formula; space group; theory; result
SnRb2O2S; Cmcm, No. 63; r²SCAN + SOC; "valence spin splitting 0.00 meV; valence spin splitting coefficient α 0.00 eV Å; conduction spin splitting 0.00 meV; conduction spin splitting coefficient α 0.00 eV Å"
NbBiSrO6; P-31c, No. 163; r²SCAN + SOC; "valence spin splitting 0.00 meV; valence spin splitting coefficient α 0.00 eV Å; conduction spin splitting 0.00 meV; conduction spin splitting coefficient α 0.00 eV Å"
C6H11NO2; P-1, No. 2; r²SCAN + SOC; "valence spin splitting 0.00 meV; valence spin splitting coefficient α 0.00 eV Å; conduction spin splitting 0.00 meV; conduction spin splitting coefficient α 0.00 eV Å"
Co5NaS8; C2/m, No. 12; r²SCAN + SOC; "valence spin splitting 0.00 meV; valence spin splitting coefficient α 0.00 eV Å; conduction spin splitting 0.00 meV; conduction spin splitting coefficient α 0.00 eV Å"
C16H12F3NO2; P-1, No. 2; r²SCAN + SOC; "valence spin splitting 0.00 meV; valence spin splitting coefficient α 0.00 eV Å; conduction spin splitting 0.00 meV; conduction spin splitting coefficient α 0.00 eV Å"
Ra3SrBi2O9; P-3m1; r²SCAN + SOC; "valence spin splitting 0.00 meV; valence spin splitting coefficient α 0.00 eV Å; conduction spin splitting 0.00 meV; conduction spin splitting coefficient α 0.00 eV Å"
MoV2O8; Cmm2, No. 35; r²SCAN + SOC; "valence spin splitting 0.00 meV; conduction spin splitting 0.00 meV"
Ba4GeN4; P-1, No. 2; r²SCAN + SOC; "valence spin splitting 0.00 meV; valence spin splitting coefficient α 0.00 eV Å; conduction spin splitting 0.00 meV; conduction spin splitting coefficient α 0.00 eV Å"
Ca3Li4Si2N6; C2/m, No. 12; r²SCAN + SOC; "valence spin splitting 0.00 meV; valence spin splitting coefficient α 0.00 eV Å; conduction spin splitting 0.00 meV; conduction spin splitting coefficient α 0.00 eV Å"
chromium(VI) oxide; Amm2, No. 38; r²SCAN + SOC; "valence spin splitting 8 meV; conduction spin splitting 2 meV; conduction spin splitting coefficient α 0.17 eV Å"
SiTeCl; C2/m, No. 12; r²SCAN + SOC; "valence spin splitting 0.00 meV; valence spin splitting coefficient α 0.00 eV Å; conduction spin splitting 0.00 meV; conduction spin splitting coefficient α 0.00 eV Å"
PtSiS; Pbca, No. 61; r²SCAN + SOC; "valence spin splitting 0.00 meV; valence spin splitting coefficient α 0.00 eV Å; conduction spin splitting 0.00 meV; conduction spin splitting coefficient α 0.00 eV Å"